HSEsol predicts that ordered SrZr0.5Hf0.5O3 in Amm2, orthorhombic has a computed bandgap of 5.08 eV.
DFT-r2SCAN gives ordered Sn0.5Ge2.5N4 in Pm, monoclinic (-3.6% biaxial strain in the (001) plane) an energy relative to the unstrained structure of 33.55 meV/atom and an average in-plane stress (σxx + σyy)/2 (tensile > 0) of -11.45 GPa.
DFT-PBE predicts that Y2NiB10 in Pbam, orthorhombic has a largest local spin magnetic moment μ_spin of 0.000 Bohr magnetons.
PET-MAD-S 1.6+D3(BJ) (machine-learned potential) gives ordered W0.5Mo0.5O2 in P-6m2, hexagonal a bulk modulus of 91 GPa.